{"compound": "Al3AsSb2", "space_group": "P63mc", "system": "(10-10) surface, 7.3 Å film", "method": "PET-MAD-S 1.6 (machine-learned potential)", "E_surf [J/m^2]": 0.57}